Calculated properties

We ran PET-OMAD-S (machine-learned potential) on stannite-type Cu2CdGeTe4 ((001) plane strained biaxially by +1.2%) and found that its strain energy is 1.353 meV per atom and its mean in-plane normal stress in the tension-positive convention is 0.644 GPa.

We ran PET-MAD-S 1.6 (machine-learned potential) on moganite (silicon dioxide) (shear strain of +1.5% between the [010] and [001] directions) and found that its strain energy is 0.183 meV per atom and its stress in shear is 0.305 GPa.

When V4Cr (space group R-3m) (-3% uniaxial strain along [0001]) is calculated with MACE-MPA-0 (machine-learned potential), the strain energy is 4.480 meV per atom and the uniaxial stress σ (positive in tension) is -3.764 GPa.

We ran HSE06 hybrid DFT on trigonal In3Ag2Co2Sb3 (space group P3m1, #156) (-3.6% axial strain in the [1-100] direction) (remark: doubtful) and found that its strain energy is 4.398 meV per atom.

When Sn3S (space group Pmm2) (+1% biaxial strain in the (001) plane) is calculated with r2SCAN meta-GGA, the strain energy is 1.801 meV per atom and the mean in-plane normal stress in the tension-positive convention is 1.077 GPa.

We ran PET-MAD-S 1.6 (machine-learned potential) on orthorhombic ordered Sn0.4Ge0.6Se (space group Immm, #71) (+3% (001) biaxial strain, out-of-plane dimension fixed) and found that its strain energy is 16.68 meV per atom and its mean in-plane normal stress in the tension-positive convention is 3.448 GPa.

When orthorhombic TaWMo4CuIr (space group Pmm2, #25) ((010) plane strained biaxially by +3%) is calculated with HSE06 hybrid DFT, the strain energy is 42.36 meV per atom and the mean in-plane normal stress in the tension-positive convention is 13.62 GPa.

We ran PET-MAD-S 1.6 (machine-learned potential) on tetragonal Sc4ZrNi5 (space group P4/mmm, #123) (shear strain of +4.5% between the [001] and [100] directions) and found that its strain energy is 3.579 meV per atom and its stress in shear is 1.666 GPa.

We ran HSE06 hybrid DFT on tetragonal Hf2Ge (space group I4/mcm, #140) (+1.6% (110) biaxial strain, out-of-plane dimension fixed) and found that its strain energy is 10.07 meV per atom and its mean in-plane normal stress in the tension-positive convention is 4.945 GPa.

When monoclinic PdCoNiAuIn6 (space group Pm, #6) ((001) plane strained biaxially by +3%) is calculated with DFT (PBEsol) (remark: doubtful), the strain energy is 17.56 meV per atom.

When monoclinic Sc6AsP2Sb3 (space group C2/m, #12) (-1.5% (010) biaxial strain, out-of-plane dimension fixed) is calculated with SevenNet-l3i5 (machine-learned potential), the strain energy is 5.763 meV per atom and the mean in-plane normal stress in the tension-positive convention is -2.849 GPa.

When monoclinic Cd2Zn4STe2Se3 (space group Cm, #8) (-3% (001) biaxial strain, out-of-plane dimension fixed) is calculated with PET-MAD-S 1.6 (machine-learned potential), the strain energy is 19.48 meV per atom and the mean in-plane normal stress in the tension-positive convention is -4.263 GPa.